Calculated properties

Q: What does r2SCAN+rVV10 give for a (010) slab of CoGaNa₂O₄ in C2/m (7.3 Å thick layer)?
A: The electron affinity (EA) is 3.2 eV.

Task: estimate the DFT-PBE result for a (001) slab of zirconium titanate (ZrTiO₄) in P2₁ (15.4 Å thick layer).
Answer: surface energy 2.1 J m-2